Computed values

Q: What does DFT (r2SCAN) give for the (10-10) facet of Cu2Si in P-62m, #189 (film 21.9 angstroms in thickness)?
A: The average nearest-neighbor distance is 2.449 angstrom, the film thickness (nucleus to nucleus) is 20.15 angstrom and the shortest interatomic contact is 2.331 angstrom.

Q: What does DFT (r2SCAN) give for the (010) surface of AuCoS2 in P2/c (9.9 Å film)?
A: The average nearest-neighbor distance is 2.224 angstrom, the film thickness (nucleus to nucleus) is 8.337 angstrom and the shortest interatomic contact is 2.118 angstrom.

Q: What does DFT (r2SCAN) give for the (100) facet of Co2CaSiP in I4mm, #107 (film 3.8 angstroms in thickness)?
A: The average nearest-neighbor distance is 2.299 angstrom, the film thickness (nucleus to nucleus) is 2.542 angstrom and the shortest interatomic contact is 2.139 angstrom.

Task: estimate the DFT (r2SCAN) result for the (110) facet of RuMoHf2 in P4/mmm, #123 (film 6.8 angstroms in thickness).
Answer: average nearest-neighbor distance 2.765 angstrom, film thickness (nucleus to nucleus) 4.732 angstrom and shortest interatomic contact 2.701 angstrom

Task: estimate the DFT (r2SCAN) result for the (11-20) surface of Ni3Si4 in R-3m (7.2 Å film).
Answer: average nearest-neighbor distance 2.252 angstrom, film thickness (nucleus to nucleus) 5.611 angstrom and shortest interatomic contact 2.199 angstrom

Task: estimate the r2SCAN+D3(BJ) result for a nanosheet of TaScO4 in P2/m, #10 (3-layer).
Answer: average nearest-neighbor distance 2.004 angstrom, vertical distance between the top and bottom atoms 11.23 angstrom and average layer spacing d_avg 4.611 angstrom

Task: estimate the DFT (r2SCAN) result for the (100) surface of stishovite (SiO2) in P42/mnm (6.3 Å film).
Answer: average nearest-neighbor distance 1.721 angstrom, film thickness (nucleus to nucleus) 5.953 angstrom and shortest interatomic contact 1.683 angstrom

Q: What does DFT (PBEsol) give for a (11-20)-oriented film of CuY2As2 (thickness: approx. 8 Å, indexing: ordered cell, substitution: Au for outermost Cu)?
A: The average nearest-neighbor distance is 2.640 angstrom, the vertical distance between the top and bottom atoms is 7.022 angstrom and the distance from a substituted site to the nearest host atom in the film is 2.617 angstrom.

Task: estimate the DFT (r2SCAN) result for the (111) surface of Rb2PdI6 in Fm-3m (6.4 Å film).
Answer: average nearest-neighbor distance 2.944 angstrom, film thickness (nucleus to nucleus) 3.154 angstrom and shortest interatomic contact 2.711 angstrom

Q: What does DFT (r2SCAN) give for the (110) facet of La2AsSe in P4/mmm, #123 (film 12.1 angstroms in thickness)?
A: The average nearest-neighbor distance is 2.996 angstrom, the film thickness (nucleus to nucleus) is 9.342 angstrom and the shortest interatomic contact is 2.918 angstrom.

Q: What does DFT (r2SCAN) give for the (001) facet of Ta2TiGe6 in C222, #21 (film 6.7 angstroms in thickness)?
A: The average nearest-neighbor distance is 2.599 angstrom, the film thickness (nucleus to nucleus) is 4.846 angstrom and the shortest interatomic contact is 2.557 angstrom.

Task: estimate the DFT (r2SCAN) result for the (100) surface of Sc4RuCo in I422 (12.5 Å film).
Answer: average nearest-neighbor distance 2.490 angstrom, film thickness (nucleus to nucleus) 11.18 angstrom and shortest interatomic contact 2.414 angstrom

Task: estimate the DFT (r2SCAN) result for the (010) facet of SnAuPd4 in C2/m, #12 (film 7.9 angstroms in thickness).
Answer: average nearest-neighbor distance 2.747 angstrom, film thickness (nucleus to nucleus) 5.839 angstrom and shortest interatomic contact 2.701 angstrom

Task: estimate the DFT (PBEsol) result for the (001) facet of FeSbTe in P2_1/c, #14 (film 11.7 angstroms in thickness).
Answer: average nearest-neighbor distance 2.459 angstrom, film thickness (nucleus to nucleus) 9.875 angstrom and shortest interatomic contact 2.396 angstrom

Task: estimate the DFT (r2SCAN) result for the (110) surface of Ti4Nb3 in I4/mmm (11.5 Å film).
Answer: average nearest-neighbor distance 2.714 angstrom, film thickness (nucleus to nucleus) 9.348 angstrom and shortest interatomic contact 2.689 angstrom

Q: What does DFT (r2SCAN) give for the (10-10) facet of RuNb2 in P-3m1, #164 (film 7.8 angstroms in thickness)?
A: The average nearest-neighbor distance is 2.612 angstrom, the film thickness (nucleus to nucleus) is 6.412 angstrom and the shortest interatomic contact is 2.472 angstrom.

Task: estimate the hybrid DFT (HSE06) result for the (10-10) surface of KScSe2 in P-3m1 (13.6 Å film).
Answer: average nearest-neighbor distance 2.805 angstrom, film thickness (nucleus to nucleus) 12.43 angstrom and shortest interatomic contact 2.578 angstrom

Q: What does DFT (r2SCAN) give for the (110) facet of BiAlPt2Zr2 in I-42d, #122 (film 4.5 angstroms in thickness)?
A: The average nearest-neighbor distance is 2.588 angstrom, the film thickness (nucleus to nucleus) is 3.043 angstrom and the shortest interatomic contact is 2.468 angstrom.

Task: estimate the hybrid DFT (HSE06) result for the (001) facet of AgScSe2 in P2_12_12_1, #19 (film 19.6 angstroms in thickness).
Answer: average nearest-neighbor distance 2.648 angstrom, film thickness (nucleus to nucleus) 19.35 angstrom and shortest interatomic contact 2.527 angstrom

Task: estimate the DFT (r2SCAN) result for the (10-10) surface of LaScNi2Sn2 in P-3m1 (11.5 Å film).
Answer: average nearest-neighbor distance 2.693 angstrom, film thickness (nucleus to nucleus) 10.50 angstrom and shortest interatomic contact 2.471 angstrom

Q: What does DFT (r2SCAN) give for the (11-20) surface of CaRuGa2 in R-3m (8.4 Å film)?
A: The average nearest-neighbor distance is 2.615 angstrom, the film thickness (nucleus to nucleus) is 6.824 angstrom and the shortest interatomic contact is 2.410 angstrom.

Task: estimate the DFT (PBEsol) result for the (101) facet of Fe2SrP2 in I4/mmm, #139 (film 10.7 angstroms in thickness).
Answer: average nearest-neighbor distance 2.347 angstrom, film thickness (nucleus to nucleus) 9.684 angstrom and shortest interatomic contact 2.143 angstrom

Task: estimate the DFT (r2SCAN) result for the (100) surface of RhPt3 in I4/mmm (3.9 Å film).
Answer: average nearest-neighbor distance 2.643 angstrom, film thickness (nucleus to nucleus) 1.886 angstrom and shortest interatomic contact 2.635 angstrom

Task: estimate the DFT (r2SCAN) result for the (101) facet of AgHfGe2 in P4/nmm, #129 (film 7.1 angstroms in thickness).
Answer: average nearest-neighbor distance 2.651 angstrom, film thickness (nucleus to nucleus) 6.437 angstrom and shortest interatomic contact 2.607 angstrom

Task: estimate the DFT (r2SCAN) result for the (100) facet of NbCs2Cl4I2 in I4/mmm, #139 (film 7.7 angstroms in thickness).
Answer: average nearest-neighbor distance 2.781 angstrom, film thickness (nucleus to nucleus) 7.163 angstrom and shortest interatomic contact 2.381 angstrom

Task: estimate the DFT (r2SCAN) result for the (001) facet of InPd2Sb in P2_1/c, #14 (film 9.2 angstroms in thickness).
Answer: average nearest-neighbor distance 2.654 angstrom, film thickness (nucleus to nucleus) 8.599 angstrom and shortest interatomic contact 2.582 angstrom

Task: estimate the hybrid DFT (HSE06) result for the (100) facet of ZnCd2S2Te in Imm2, #44 (film 8.3 angstroms in thickness).
Answer: average nearest-neighbor distance 2.457 angstrom, film thickness (nucleus to nucleus) 6.677 angstrom and shortest interatomic contact 2.294 angstrom

Task: estimate the hybrid DFT (HSE06) result for the (11-20) surface of KLiTlSb in R3m (9.4 Å film).
Answer: average nearest-neighbor distance 2.971 angstrom, film thickness (nucleus to nucleus) 7.538 angstrom and shortest interatomic contact 2.649 angstrom

Q: What does DFT (r2SCAN) give for the (100) facet of Sn4CdSe5 in I4/m, #87 (film 4.7 angstroms in thickness)?
A: The average nearest-neighbor distance is 2.696 angstrom, the film thickness (nucleus to nucleus) is 3.723 angstrom and the shortest interatomic contact is 2.676 angstrom.

Q: What does DFT (r2SCAN) give for the (11-20) facet of Hf2CSb in R-3m, #166 (film 5.1 angstroms in thickness)?
A: The average nearest-neighbor distance is 2.431 angstrom, the film thickness (nucleus to nucleus) is 4.334 angstrom and the shortest interatomic contact is 2.201 angstrom.

Q: What does DFT (PBEsol) give for a (11-20)-oriented film of ZnCu2PdY4 (parent-cubic {110} orientation, thickness of about 7 Å, with replacement of the outermost copper by lithium)?
A: The average nearest-neighbor distance is 2.913 angstrom, the vertical distance between the top and bottom atoms is 6.227 angstrom and the distance from a substituted site to the nearest host atom in the film is 3.079 angstrom.

Task: estimate the DFT (r2SCAN) result for the (100) surface of AgCuTl2Cl6 in I4/mmm (10.3 Å film).
Answer: average nearest-neighbor distance 2.488 angstrom, film thickness (nucleus to nucleus) 10.07 angstrom and shortest interatomic contact 2.209 angstrom